Simulation summary

formula  space group  case  method  remark  theoretical VBM–CBM gap [eV]
ordered Cd0.8Hg0.2S0.4Se0.6(11-20) slab  R3m, No. 160  film thickness 8.5 Å  HSE06 hybrid DFT  -  2.11
VSe  Pnma  -  GGA-PBEsol  -  0.00
ScAgSe2  P-3m1, No. 164  -  MVS  -  1.17
BaRu2Ge2(100) slab  Fddd, No. 70  film thickness 11.0 Å  r²SCAN+SOC  -  0.00
WMn2Si(110) slab  Fm-3m, No. 225  film thickness 8.1 Å  HSE06 hybrid DFT  -  0.00
Li2YO6I  R-3  (11-20) surface, 5.1 Å film  HSE06 hybrid DFT  -  2.98
NiRu2Cu2Al5  Cm  -  HSE06 hybrid DFT  -  0.00
Sc2ZrN3  -  (001) film, approximately 10 Å thick, {110} in cubic notation  HISS  -  0.00
Y4CuZn2Ga  R-3m  (11-20) surface, 4.9 Å film  r2SCAN meta-GGA  -  0.00
In5GaP4As2  Cm, No. 8  -  HSE06 hybrid DFT  -  1.13
HfMoSi4(110) slab  P4/mmm, No. 123  film thickness 4.5 Å  HSE06 hybrid DFT  -  0.00
Ta10CuPd  P-1, No. 2  -  HSE12s  -  0.00
MgLa2VO6(11-20) slab  R-3, No. 148  film thickness 8.3 Å  HISS  -  3.81
Hf2NiC(110) slab  Cmcm, No. 63  film thickness 13.1 Å  HSE06 hybrid DFT  -  0.00
ScRuIn  -  (10-10) film, about 11 Å thick (on the ordered crystal's own axes), with Cd for the outermost In  HSE03  -  0.00
Hf6MoAl  I4/mmm  (100) surface, 6.8 Å film  HSEsol  -  0.00
WIr2Ga(110) slab  P4/mmm, No. 123  film thickness 6.0 Å  HSEsol+SOC  -  0.00
ScMn2Al5(100) slab  I4/mmm, No. 139  film thickness 3.9 Å  PBEsol+DMFT  -  0.00
LaAgSeTe(11-20) slab  R-3m, No. 166  film thickness 9.5 Å  HISS  -  2.62
ordered Mg0.5Zn0.5Se(110) slab  I-42d, No. 122  film thickness 6.2 Å  HSE06 hybrid DFT  -  3.33
Ge2SnF8  C2/m  sheet, 3 layers  vdW-DF3-opt2  -  3.40
CuInO3(11-20) slab  R3m, No. 160  film thickness 8.5 Å  HSE06 hybrid DFT  doubtful: the cells may differ in a second way, such as a distortion that only some of them made, so their differences needn't come from the stated change  1.59
Zn5In2Te4Se4  C2, No. 5  -  r2SCAN meta-GGA  -  0.96
NiCu2Al2(010) slab  Cm, No. 8  film thickness 7.1 Å  GGA-PBEsol  -  0.00